{"compound": "free-standing (112) slab of tetragonal (P42/nmc) HfO2 with 8 cation layers", "system": "indexed on a 3.6 × 3.6 × 5.2 Å cell, with 1 × (O added as a peroxide) on each face per 36 Å² cell", "method": "LDA on r²SCAN+rVV10 geometries", "remark": "not checked against measurements; the bare film is only metastable", "energy change on O2 uptake by the bare film to form peroxide, per oxygen atom added (negative if favored) [eV]": -0.880}